Calculated properties

| crystal | symmetry | case | method | remark | energy relative to the C2 order [meV/atom] |
|---|---|---|---|---|---|
| LuYSi<sub>2</sub>O<sub>7</sub> | C2/m | - | HSE06 | doubtful: it includes the strain energy of another functional's geometry | 0.038 |
| In<sub>2</sub>Ag<sub>2</sub>SeTe<sub>3</sub> | Pm | ordering with Pm symmetry, 58% of pairs unlike | r²SCAN+rVV10 | doubtful: it includes the strain energy of another functional's geometry | 35.15 |